First-principles data

1. Li5ReN4 (space group Pmmn), p-type carriers: r²SCAN + SOC S (600 K, doping 1e+18 cm⁻³) 781 μV/K, S (600 K, doping 1e+19 cm⁻³) 582 μV/K, S (600 K, doping 1e+20 cm⁻³) 385 μV/K, S (600 K, doping 1e+21 cm⁻³) 195 μV/K
2. BaB6 (barium hexaboride) (space group Pm-3m), conduction-band electrons: r²SCAN + SOC (remark: The undoped crystal's own electrons and holes change the coefficient by 10 μV/K or more up to 10¹⁹ per cm³ at 300 K, up to 10²⁰ at 600 K and up to 10²⁰ at 900 K, and the second set's often at heavier doping and lower temperature too. Those values hang on the gap, and on giving electrons and holes the same relaxation time. r2SCAN usually makes a gap too narrow. HSE06 gives these bands a gap of 0.40 eV) S (600 K, doping 1e+18 cm⁻³) -3 μV/K, S (600 K, doping 1e+19 cm⁻³) -27 μV/K, S (600 K, doping 1e+20 cm⁻³) -113 μV/K
3. In2GeSe (space group I-42d), conduction-band electrons: r²SCAN + SOC (remark: The undoped crystal's own electrons and holes change the coefficient by 10 μV/K or more up to 10¹⁸ per cm³ at 600 K and up to 10¹⁸ at 900 K, and the second set's often at heavier doping and lower temperature too. Those values hang on the gap, and on giving electrons and holes the same relaxation time. r2SCAN usually makes a gap too narrow. HSE06 gives these bands a gap of 0.43 eV) S (600 K, doping 1e+18 cm⁻³) -116 μV/K, S (600 K, doping 1e+19 cm⁻³) -67 μV/K
4. In2GeTe4 (space group I-42m), conduction-band electrons: r²SCAN + SOC (remark: The undoped crystal's own electrons and holes change the coefficient by 10 μV/K or more up to 10¹⁹ per cm³ at 300 K, up to 10²⁰ at 600 K and up to 10²⁰ at 900 K, and the second set's often at heavier doping and lower temperature too. Those values hang on the gap, and on giving electrons and holes the same relaxation time. r2SCAN usually makes a gap too narrow. HSE06 gives these bands a gap of 0.29 eV) S (600 K, doping 1e+18 cm⁻³) -39 μV/K, S (600 K, doping 1e+19 cm⁻³) -63 μV/K, S (600 K, doping 1e+20 cm⁻³) -125 μV/K, S (600 K, doping 1e+21 cm⁻³) -44 μV/K
5. ThSiO4 (space group P21/c), holes: r²SCAN + SOC S (600 K, doping 1e+18 cm⁻³) 727 μV/K, S (600 K, doping 1e+19 cm⁻³) 529 μV/K, S (600 K, doping 1e+20 cm⁻³) 332 μV/K, S (600 K, doping 1e+21 cm⁻³) 149 μV/K
6. IrAl3 (space group P63/mmc), p-type carriers: r²SCAN + SOC (remark: The undoped crystal's own electrons and holes change the coefficient by 10 μV/K or more up to 10²¹ per cm³ at 300 K, up to 10²¹ at 600 K and up to 10²¹ at 900 K, and the second set's often at heavier doping and lower temperature too. Those values, of which some even have their sign reversed, hang on the overlap, and on giving electrons and holes the same relaxation time. HSE06 gives these bands no gap) S (600 K, doping 1e+18 cm⁻³) -7 μV/K, S (600 K, doping 1e+19 cm⁻³) -7 μV/K, S (600 K, doping 1e+20 cm⁻³) -7 μV/K, S (600 K, doping 1e+21 cm⁻³) -6 μV/K
7. MgAl2Se4 (space group I-4), conduction-band electrons: HSE06 + SOC S (600 K, doping 1e+18 cm⁻³) -503 μV/K, S (600 K, doping 1e+19 cm⁻³) -311 μV/K, S (600 K, doping 1e+20 cm⁻³) -156 μV/K, S (600 K, doping 1e+21 cm⁻³) -60 μV/K
8. NaHF2 (space group R-3m), holes: r²SCAN + SOC (remark: The holes are so heavy that they may hop rather than move in bands, which the calculation assumes) S (600 K, doping 1e+18 cm⁻³) 922 μV/K, S (600 K, doping 1e+19 cm⁻³) 724 μV/K, S (600 K, doping 1e+20 cm⁻³) 525 μV/K, S (600 K, doping 1e+21 cm⁻³) 328 μV/K
9. hexagonal thulium trihydride (space group P-3c1), p-type carriers: r²SCAN + SOC (remark: The undoped crystal's own electrons and holes change the coefficient by 10 μV/K or more up to 10¹⁹ per cm³ at 300 K, up to 10²⁰ at 600 K and up to 10²⁰ at 900 K, and the second set's often at heavier doping and lower temperature too. Those values hang on the gap, and on giving electrons and holes the same relaxation time. r2SCAN can close a real gap. In the DFT code and without spin-orbit coupling, HSE06 gives these bands a gap of 0.12 eV) S (600 K, doping 1e+18 cm⁻³) 9 μV/K, S (600 K, doping 1e+19 cm⁻³) 20 μV/K, S (600 K, doping 1e+20 cm⁻³) 72 μV/K
10. KSrAsO4·8H2O (space group I41md), p-type carriers: HSE06 + SOC (remark: The holes are so heavy that they may hop rather than move in bands, which the calculation assumes) S (600 K, doping 1e+18 cm⁻³) 808 μV/K, S (600 K, doping 1e+19 cm⁻³) 610 μV/K, S (600 K, doping 1e+20 cm⁻³) 411 μV/K, S (600 K, doping 1e+21 cm⁻³) 212 μV/K
11. Ag2P2O5F2 (space group C2/c), conduction-band electrons: HSE06 + SOC S (600 K, doping 1e+18 cm⁻³) -493 μV/K, S (600 K, doping 1e+19 cm⁻³) -298 μV/K, S (600 K, doping 1e+20 cm⁻³) -124 μV/K
12. K2Se3 (space group Cmc21), electrons: r²SCAN + SOC (remark: The undoped crystal's own electrons and holes change the coefficient by 10 μV/K or more up to 10¹⁸ per cm³ at 900 K, and the second set's often at heavier doping and lower temperature too. Those values hang on the gap, and on giving electrons and holes the same relaxation time. r2SCAN usually makes a gap too narrow. HSE06 gives these bands a gap of 1.49 eV) S (600 K, doping 1e+18 cm⁻³) -579 μV/K, S (600 K, doping 1e+19 cm⁻³) -381 μV/K, S (600 K, doping 1e+20 cm⁻³) -192 μV/K, S (600 K, doping 1e+21 cm⁻³) -42 μV/K
13. Cu3NbO4 (space group I-42m), p-type carriers: r²SCAN + SOC (remark: The undoped crystal's own electrons and holes change the coefficient by 10 μV/K or more up to 10²¹ per cm³ at 300 K, up to 10²¹ at 600 K and up to 10²¹ at 900 K, and the second set's often at heavier doping and lower temperature too. Those values, of which some even have their sign reversed, hang on the overlap, and on giving electrons and holes the same relaxation time. r2SCAN can close a real gap. HSE06 gives these bands a gap of 1.35 eV) S (600 K, doping 1e+18 cm⁻³) -71 μV/K, S (600 K, doping 1e+19 cm⁻³) -70 μV/K, S (600 K, doping 1e+20 cm⁻³) -58 μV/K, S (600 K, doping 1e+21 cm⁻³) 68 μV/K
14. SiOF2 (space group Pnna), p-type carriers: HSE06 + SOC (remark: The holes are so heavy that they may hop rather than move in bands, which the calculation assumes) S (600 K, doping 1e+18 cm⁻³) 852 μV/K, S (600 K, doping 1e+19 cm⁻³) 654 μV/K, S (600 K, doping 1e+20 cm⁻³) 455 μV/K, S (600 K, doping 1e+21 cm⁻³) 258 μV/K
15. CaSn2O5 (space group P-1), electrons: HSE06 + SOC S (600 K, doping 1e+18 cm⁻³) -442 μV/K, S (600 K, doping 1e+19 cm⁻³) -249 μV/K, S (600 K, doping 1e+20 cm⁻³) -91 μV/K
16. SrMoO4 (strontium molybdate) (space group Cmcm), conduction-band electrons: HSE06 + SOC S (600 K, doping 1e+18 cm⁻³) -639 μV/K, S (600 K, doping 1e+19 cm⁻³) -441 μV/K, S (600 K, doping 1e+20 cm⁻³) -248 μV/K, S (600 K, doping 1e+21 cm⁻³) -89 μV/K
17. CdZrF6 (space group Fm-3m), holes: r²SCAN + SOC S (600 K, doping 1e+18 cm⁻³) 808 μV/K, S (600 K, doping 1e+19 cm⁻³) 610 μV/K, S (600 K, doping 1e+20 cm⁻³) 411 μV/K, S (600 K, doping 1e+21 cm⁻³) 212 μV/K
18. Ba4Zr3TiO12 (space group P4/mmm), conduction-band electrons: HSE06 + SOC S (600 K, doping 1e+18 cm⁻³) -531 μV/K, S (600 K, doping 1e+19 cm⁻³) -333 μV/K, S (600 K, doping 1e+20 cm⁻³) -139 μV/K
19. BaGa2Te4 (space group Cccm), conduction-band electrons: r²SCAN + SOC (remark: The undoped crystal's own electrons and holes change the coefficient by 10 μV/K or more up to 10¹⁸ per cm³ at 900 K, and the second set's often at heavier doping and lower temperature too. Those values hang on the gap, and on giving electrons and holes the same relaxation time. r2SCAN usually makes a gap too narrow. HSE06 gives these bands a gap of 0.95 eV) S (600 K, doping 1e+18 cm⁻³) -405 μV/K, S (600 K, doping 1e+19 cm⁻³) -218 μV/K, S (600 K, doping 1e+20 cm⁻³) -76 μV/K
20. B2 TiRu (space group Pm-3m), conduction-band electrons: r²SCAN + SOC (remark: The undoped crystal's own electrons and holes change the coefficient by 10 μV/K or more up to 10²¹ per cm³ at 300 K, up to 10²¹ at 600 K and up to 10²¹ at 900 K, and the second set's often at heavier doping and lower temperature too. Those values, of which some even have their sign reversed, hang on the overlap, and on giving electrons and holes the same relaxation time. HSE06 gives these bands no gap) S (600 K, doping 1e+18 cm⁻³) 7 μV/K, S (600 K, doping 1e+19 cm⁻³) 7 μV/K, S (600 K, doping 1e+20 cm⁻³) 6 μV/K, S (600 K, doping 1e+21 cm⁻³) 6 μV/K
21. Si2BP (space group I-42d), conduction-band electrons: r²SCAN + SOC (remark: The undoped crystal's own electrons and holes change the coefficient by 10 μV/K or more up to 10¹⁸ per cm³ at 600 K and up to 10¹⁹ at 900 K, and the second set's often at heavier doping and lower temperature too. Those values hang on the gap, and on giving electrons and holes the same relaxation time. r2SCAN usually makes a gap too narrow. HSE06 gives these bands a gap of 0.93 eV) S (600 K, doping 1e+18 cm⁻³) -468 μV/K, S (600 K, doping 1e+19 cm⁻³) -358 μV/K, S (600 K, doping 1e+20 cm⁻³) -178 μV/K, S (600 K, doping 1e+21 cm⁻³) -54 μV/K
22. SrP2 (space group P21/c), p-type carriers: HSE06 + SOC S (600 K, doping 1e+18 cm⁻³) 612 μV/K, S (600 K, doping 1e+19 cm⁻³) 414 μV/K, S (600 K, doping 1e+20 cm⁻³) 222 μV/K, S (600 K, doping 1e+21 cm⁻³) 83 μV/K
23. Na5Hf2F13 (space group C2/m), p-type carriers: r²SCAN + SOC (remark: The holes are so heavy that they may hop rather than move in bands, which the calculation assumes) S (600 K, doping 1e+18 cm⁻³) 826 μV/K, S (600 K, doping 1e+19 cm⁻³) 628 μV/K, S (600 K, doping 1e+20 cm⁻³) 429 μV/K, S (600 K, doping 1e+21 cm⁻³) 228 μV/K
24. ilmenite-type zinc metatitanate (space group R-3), conduction-band electrons: HSE06 + SOC S (600 K, doping 1e+18 cm⁻³) -844 μV/K, S (600 K, doping 1e+19 cm⁻³) -646 μV/K, S (600 K, doping 1e+20 cm⁻³) -447 μV/K, S (600 K, doping 1e+21 cm⁻³) -247 μV/K